| Crystal | Symmetry | Method | avg. NN distance at the Sr site (9 neighbors) [angstrom] |
|---|---|---|---|
| SrSnS3 | C2/m | HSE06 | 3.286 |